TaMo$_2$Te$_6$ (C2/m)
functional: r2SCAN+rVV10
N(E) within ~0.2 eV of E$_F$: 0.302 states/eV per atom

Ba$_2$Rh$_2$Zn (R$\bar{3}$m), -0.8% biaxial strain in the (10-10) plane
functional: GGA-PBEsol
out-of-plane strain normal to (10$\bar{1}$0): 0.259 %

TaNb$_5$C$_6$ (R32)
functional: r2SCAN meta-GGA
lattice parameter a: 6.406 Å
unit-cell parameter c: 13.32 Å
ρ$_{calc}$: 7.553 g/cm3
mean NN distance: 2.132 Å
smallest first-neighbour distance of carbon: 2.126 Å
longest C–neighbour distance in the first coordination sphere: 2.226 Å

RbYBiH (R3m)
functional: HSE12s
computed bandgap energy: 2.26 eV

zinc gallium oxide spinel
functional: HSE06 hybrid DFT
electron band mass: 0.27 mₑ

Pb2SnHf3O9 (P4/mmm)
functional: GGA-PBEsol
remark: doubtful
electron band mass: 0.26 mₑ

Cs$_2$NaSbClF$_5$ (I4mm)
functional: PET-OMat-S+D3(BJ) (machine-learned potential)
C44: 8.46 GPa
Poisson's ratio (Hill): 0.316
polycrystalline longitudinal elastic wave velocity v$_l$: 3.265 km s⁻¹
polycrystalline transverse sound velocity: 1.695 km s⁻¹
elastic Debye temperature θ$_D$: 203.7 K

Sr$_2$Ag$_2$MnO$_2$Se$_2$ (I4/mmm)
functional: PET-OMat-S (machine-learned potential)
bulk modulus K: 62 GPa

Ba$_2$TlPCl$_2$ (P$\bar{6}$m2), +1.5% biaxial strain in the (0001) plane
functional: r2SCAN meta-GGA
atomic volume: 35.6 A^3/atom

MgB2Se4 (I4/m)
functional: DFT-LDA
atomic volume: 19.1 A^3/atom

H$_8$N$_2$ClF (F$\bar{4}$3m), at 5 GPa
functional: r2SCAN meta-GGA
electron band mass: 0.44 mₑ

Cu$_2$ZnCl$_4$ (I$\bar{4}$2m)
functional: DFT-LDA
computed bandgap energy: 1.15 eV